Calculated properties

When a substitutional Co impurity at the Bi site (Co_Bi) in BaBi2O6 [P-31m] is calculated with r²SCAN with HSE06 band edges (remark: further charges may be stable), the E_ZPL (electron capture, initial charge +1) is 1.65 eV, the relaxation energy for electron capture in charge state +1 is 0.60 eV, the average phonon energy for electron capture in charge state +1 is 55 meV, the Huang–Rhys factor (lower bound) for electron capture in the +1 charge state is 11.0, the classical electron capture barrier for charge state +1 is 0.46 eV and the emission peak energy for radiative electron capture in charge state +1 is 1.05 eV.